DFT results

triclinic Sr₆Al₄As₅P₃ in #1 by MS-B86bl (remark: doubtful: it includes the strain energy of another functional's geometry) → alloy formation enthalpy from the C2/c parent compounds Sr₃Al₂P₄ and Sr₃Al₂As₄ -0.803 meV atom⁻¹